First-principles data

Q: What does r²SCAN give for an In atom (bonded to 4 O; 3.04 Å from the defect) at interstitial H (charge +1; as a hydroxyl; nearest metals Ga at 2.6 Å, Zn at 2.7 Å, In at 2.7 Å, In at 3.0 Å and In at 3.0 Å) in a-InGaZnO4 obtained at a quenching rate of 270 K ps⁻¹ (remark: such values missed their lab check, which had only other elements; a learned potential made the glass; includes a lasting rearrangement of the glass; the sign means little, as η is near 1)?
A: The ¹¹⁵In quadrupole coupling C_Q (eQV_zz/h) is 129 MHz and the asymmetry parameter of the nuclear quadrupole interaction is 0.96.